{"formula": "shannonite (dilead oxycarbonate)", "case": "valence-band holes", "xc": "HSE06+SOC", "S at carrier concentration 1e+18 cm⁻³ and T = 600 K [μV/K]": 728, "S at carrier concentration 1e+19 cm⁻³ and T = 600 K [μV/K]": 530, "S at carrier concentration 1e+20 cm⁻³ and T = 600 K [μV/K]": 332, "S at carrier concentration 1e+21 cm⁻³ and T = 600 K [μV/K]": 145}
{"formula": "triclinic C12H12F4O8Zn", "sg": "#2", "case": "n-type carriers", "xc": "r2SCAN+SOC", "S at carrier concentration 1e+18 cm⁻³ and T = 600 K [μV/K]": -706, "S at carrier concentration 1e+19 cm⁻³ and T = 600 K [μV/K]": -508, "S at carrier concentration 1e+20 cm⁻³ and T = 600 K [μV/K]": -309, "S at carrier concentration 1e+21 cm⁻³ and T = 600 K [μV/K]": -101}
{"formula": "tetragonal MgZnTe2", "sg": "#122", "case": "n-type carriers", "xc": "HSE06+SOC", "S at carrier concentration 1e+18 cm⁻³ and T = 600 K [μV/K]": -349, "S at carrier concentration 1e+19 cm⁻³ and T = 600 K [μV/K]": -167, "S at carrier concentration 1e+20 cm⁻³ and T = 600 K [μV/K]": -88}
{"formula": "orthorhombic Bi3InO7", "sg": "#20", "case": "n-type carriers", "xc": "HSE06+SOC", "S at carrier concentration 1e+18 cm⁻³ and T = 600 K [μV/K]": -118, "S at carrier concentration 1e+19 cm⁻³ and T = 600 K [μV/K]": -212, "S at carrier concentration 1e+20 cm⁻³ and T = 600 K [μV/K]": -322, "S at carrier concentration 1e+21 cm⁻³ and T = 600 K [μV/K]": -142}
{"formula": "tetragonal ZrSnO4", "sg": "#119", "case": "n-type carriers", "xc": "r2SCAN+SOC", "S at carrier concentration 1e+18 cm⁻³ and T = 600 K [μV/K]": -494, "S at carrier concentration 1e+19 cm⁻³ and T = 600 K [μV/K]": -299, "S at carrier concentration 1e+20 cm⁻³ and T = 600 K [μV/K]": -125}
{"formula": "BaH2TeO2F4", "sg": "Pmn21", "case": "holes", "xc": "HSE06+SOC", "remark": "The holes are so heavy that they may hop rather than move in bands, which the calculation assumes", "S at carrier concentration 1e+18 cm⁻³ and T = 600 K [μV/K]": 859, "S at carrier concentration 1e+19 cm⁻³ and T = 600 K [μV/K]": 661, "S at carrier concentration 1e+20 cm⁻³ and T = 600 K [μV/K]": 462, "S at carrier concentration 1e+21 cm⁻³ and T = 600 K [μV/K]": 262}
{"formula": "trigonal W3MoSe4S4", "sg": "#156", "case": "valence-band holes", "xc": "r2SCAN+SOC", "remark": "The undoped crystal's own electrons and holes change the coefficient by 10 μV/K or more up to 10¹⁹ per cm³ at 900 K, and the second set's often at heavier doping and lower temperature too. Those values hang on the gap, and on giving electrons and holes the same relaxation time. r2SCAN usually makes a gap too narrow. HSE06 gives these bands a gap of 0.96 eV", "S at carrier concentration 1e+18 cm⁻³ and T = 600 K [μV/K]": 516, "S at carrier concentration 1e+19 cm⁻³ and T = 600 K [μV/K]": 328, "S at carrier concentration 1e+20 cm⁻³ and T = 600 K [μV/K]": 158, "S at carrier concentration 1e+21 cm⁻³ and T = 600 K [μV/K]": 67}
{"formula": "cubic tungsten trioxide", "sg": "#204", "case": "n-type carriers", "xc": "HSE06+SOC", "S at carrier concentration 1e+18 cm⁻³ and T = 600 K [μV/K]": -564, "S at carrier concentration 1e+19 cm⁻³ and T = 600 K [μV/K]": -370, "S at carrier concentration 1e+20 cm⁻³ and T = 600 K [μV/K]": -206, "S at carrier concentration 1e+21 cm⁻³ and T = 600 K [μV/K]": -81}
{"formula": "CaAs2O6", "sg": "P-31m", "case": "holes", "xc": "r2SCAN+SOC", "remark": "The holes are so heavy that they may hop rather than move in bands, which the calculation assumes", "S at carrier concentration 1e+18 cm⁻³ and T = 600 K [μV/K]": 887, "S at carrier concentration 1e+19 cm⁻³ and T = 600 K [μV/K]": 688, "S at carrier concentration 1e+20 cm⁻³ and T = 600 K [μV/K]": 490, "S at carrier concentration 1e+21 cm⁻³ and T = 600 K [μV/K]": 292}
{"formula": "orthorhombic Sr2Pd3P3", "sg": "#71", "case": "valence-band holes", "xc": "HSE06+SOC", "S at carrier concentration 1e+18 cm⁻³ and T = 600 K [μV/K]": -2, "S at carrier concentration 1e+19 cm⁻³ and T = 600 K [μV/K]": -2, "S at carrier concentration 1e+20 cm⁻³ and T = 600 K [μV/K]": -2, "S at carrier concentration 1e+21 cm⁻³ and T = 600 K [μV/K]": -5}
{"formula": "cubic NaBaIrH6", "sg": "#216", "case": "valence-band holes", "xc": "HSE06+SOC", "remark": "The holes are so heavy that they may hop rather than move in bands, which the calculation assumes", "S at carrier concentration 1e+18 cm⁻³ and T = 600 K [μV/K]": 830, "S at carrier concentration 1e+19 cm⁻³ and T = 600 K [μV/K]": 632, "S at carrier concentration 1e+20 cm⁻³ and T = 600 K [μV/K]": 433, "S at carrier concentration 1e+21 cm⁻³ and T = 600 K [μV/K]": 231}
{"formula": "monoclinic Ge2TeS", "sg": "#11", "case": "n-type carriers", "xc": "HSE06+SOC", "S at carrier concentration 1e+18 cm⁻³ and T = 600 K [μV/K]": -567, "S at carrier concentration 1e+19 cm⁻³ and T = 600 K [μV/K]": -373, "S at carrier concentration 1e+20 cm⁻³ and T = 600 K [μV/K]": -206, "S at carrier concentration 1e+21 cm⁻³ and T = 600 K [μV/K]": -109}
{"formula": "orthorhombic In3AsSe3", "sg": "#31", "case": "valence-band holes", "xc": "r2SCAN+SOC", "remark": "The undoped crystal's own electrons and holes change the coefficient by 10 μV/K or more up to 10¹⁸ per cm³ at 600 K and up to 10¹⁹ at 900 K, and the second set's often at heavier doping and lower temperature too. Those values, of which some even have their sign reversed, hang on the gap, and on giving electrons and holes the same relaxation time. r2SCAN usually makes a gap too narrow. HSE06 gives these bands a gap of 1.01 eV", "S at carrier concentration 1e+18 cm⁻³ and T = 600 K [μV/K]": 515, "S at carrier concentration 1e+19 cm⁻³ and T = 600 K [μV/K]": 430, "S at carrier concentration 1e+20 cm⁻³ and T = 600 K [μV/K]": 235, "S at carrier concentration 1e+21 cm⁻³ and T = 600 K [μV/K]": 67}
{"formula": "triclinic In4Sn3O12", "sg": "#1", "case": "valence-band holes", "xc": "HSE06+SOC", "remark": "The holes are so heavy that they may hop rather than move in bands, which the calculation assumes", "S at carrier concentration 1e+18 cm⁻³ and T = 600 K [μV/K]": 830, "S at carrier concentration 1e+19 cm⁻³ and T = 600 K [μV/K]": 632, "S at carrier concentration 1e+20 cm⁻³ and T = 600 K [μV/K]": 434, "S at carrier concentration 1e+21 cm⁻³ and T = 600 K [μV/K]": 236}
{"formula": "monoclinic Ba2GaSnAs", "sg": "#11", "case": "valence-band holes", "xc": "r2SCAN+SOC", "remark": "The undoped crystal's own electrons and holes change the coefficient by 10 μV/K or more up to 10¹⁹ per cm³ at 300 K, up to 10²⁰ at 600 K and up to 10²⁰ at 900 K, and the second set's often at heavier doping and lower temperature too. Those values hang on the gap, and on giving electrons and holes the same relaxation time. r2SCAN usually makes a gap too narrow. HSE06 gives these bands a gap of 0.22 eV", "S at carrier concentration 1e+18 cm⁻³ and T = 600 K [μV/K]": 29, "S at carrier concentration 1e+19 cm⁻³ and T = 600 K [μV/K]": 47, "S at carrier concentration 1e+20 cm⁻³ and T = 600 K [μV/K]": 97, "S at carrier concentration 1e+21 cm⁻³ and T = 600 K [μV/K]": 20}
{"formula": "orthorhombic CuGeON", "sg": "#26", "case": "n-type carriers", "xc": "r2SCAN+SOC", "S at carrier concentration 1e+18 cm⁻³ and T = 600 K [μV/K]": -502, "S at carrier concentration 1e+19 cm⁻³ and T = 600 K [μV/K]": -306, "S at carrier concentration 1e+20 cm⁻³ and T = 600 K [μV/K]": -131}